First-principles data

LDA gives polar orthorhombic ZrO2 (space group 29) with cation-site Cr at 12.5% and compensating O vacancies on 3.12% of the O sublattice (stress-free, one quasi-random Zr28Cr4O62 cell, uniform polarization reversal through the tetragonal structure) (remark: not checked against measurements; the tetragonal structure is distorted) a switching barrier of 84.7 meV per formula unit, an energy of the reversed state relative to the start, with the dopants left in place of 44.3 meV per formula unit and a spontaneous polarization (half the charge switched along c) of 41.6 μC/cm². r2SCAN gives wurtzite GaN co-doped with Ca (12.5% of cation sites) and Hf (12.5% of cation sites) (stress-free, one quasi-random Ga36Ca6Hf6N48 cell, uniform polarization reversal through the layered hexagonal structure) (remark: not checked against measurements) a switching barrier of 288.2 meV per formula unit, an energy of the reversed state relative to the start, with the dopants left in place of -2.5 meV per formula unit and a spontaneous polarization (half the charge switched along c) of 118.3 μC/cm².